Calculated properties

amorphous SiO2 surface model (OH coverage = 4.1 nm⁻²), band of the antisymmetric Si-O stretch of O bonded to two Si (the higher in wavenumber of 2 such; one mode per cell) at the reacting site after the step O-H* + O-SiCl3* → (O)2SiCl2* + HCl (earlier: SiCl4 binds at O-H and loses Cl as HCl), lateral cell size 1.5 nm² by rev-vdW-DF2 (remark: such values missed their lab check in r2SCAN+rVV10; one small patch, and a learned potential made the glass; the product may have lower forms) => harmonic wavenumber 1011 cm⁻¹
Si(111) with each topmost Si atom capped by a single H, band of the rock of CH3 bonded to C (mixed with the C-C stretch of CH3 bonded to C; rock of CH3 bonded to N; the lower in wavenumber of 2 such; 3 modes per cell) at the reacting site after the step Si-H* + Hf(NEtMe)4 → Si-Hf(NEtMe)3* + HNEtMe, lateral cell size 1.2 nm² by rev-vdW-DF2 (remark: the product may have lower forms) => intensity-weighted harmonic frequency ΣI_iω_i/ΣI_i 869 cm⁻¹